First-principles data

| Formula | Space group | Case | Method | Remark | Result |
|---|---|---|---|---|---|
| tetragonal Ba2FeZnN | #123 | - | SCAN+rVV10 | not the ground state; doubtful | formation energy -0.22 eV/atom |
| tetragonal Ga2Se2Te | #109 | biaxial ε_∥ = +1.5%, (001) plane | LDA | - | hole mass (harmonic mean over directions) 0.369 m_e; energy relative to the unstrained cell 2.513 meV/atom; mean in-plane stress, positive in tension 0.940 GPa |